* Ag₅Ga₄Te₉(001) surface in No. 5, slab: large: r2SCAN COOH adsorption energy (r2SCAN) -0.94 eV, HCOO adsorption energy (r2SCAN) -0.71 eV, r2SCAN adsorption energy difference (COOH minus HCOO) -0.22 eV
* F₆NiPd in No. 148: r2SCAN+U shear modulus of elasticity 35 GPa, tensile modulus 85 GPa
* N₂RaTi in No. 122: HSE06 calculated band gap E_g 2.67 eV
* MgInAl2AsSe4 in P1: r2SCAN+rVV10 V/N 25.9 Å³/atom
* ordered BeTe₀.₂₅Se₀.₇₅(11-21) surface in No. 156: r2SCAN+rVV10 (remark: may be polar) surface energy σ 0.64 J/m²
* Li₃NaO₆Rh₂ in No. 12: r2SCAN V/N 9.5 Å³/atom
* F₈OV₂ in No. 9: r2SCAN+U+rVV10 energy barrier for interlayer sliding 1.61 meV/Å^2
* InRbSeTe in No. 160: HSE06 calculated minimum direct energy gap 1.25 eV, calculated E_g^SOC 0.93 eV
* Bi₁₄Rh₃ in No. 70: r2SCAN+rVV10 density 11.25 g/cm³, energy above the convex hull of competing phases 29 meV/atom, E_coh 3.22 eV atom⁻¹, electronic density of states at the Fermi level N(E_F) 0.43 per eV per atom
* Mg₂O₃Zn in No. 36: r2SCAN+rVV10 total magnetic moment per atom 0.00 μ_B/atom
* potassium molybdate(VI) in No. 12: HSE06 calculated band gap E_g 5.87 eV
* Ti3Al2Si4 in Amm2: r2SCAN shear modulus of elasticity 100 GPa, tensile modulus 239 GPa